Calculated properties

| Crystal | Case | Theory | Remark | Result |
|---|---|---|---|---|
| H3PO4-mediated Si–N bond cleavage in the Si(NH2)2F-NHSiH3 cluster model of SiN_x in water | 6 further explicit waters, etchant at 1 mol/L, associative path | ωB97M-V/SMD//B3LYP-D4 | this method missed its lab check; in ωB97M-V/SMD it lies below a neighboring minimum, so is no barrier from that side | ΔG(TS5) vs. separated reactants (H transfer, 25 °C) -61.1 kJ/mol |
| the aqueous cleavage of the Ge-O bond of GeF3-OSiH3 (a cluster model of SiGe's oxide) by acid hydrolysis with H3O⁺ | 3 further explicit waters, etchant at 1 mol/L, associative path | r2SCAN-D4/SMD//B3LYP-D4 | this method missed its lab check | Gibbs free energy of the fifth transition state (Ge–O bond cleavage) relative to the separated reactants at 25 °C 36.8 kJ/mol; Gibbs free energy of the product complex relative to the separated reactants at 25 °C -11.6 kJ/mol |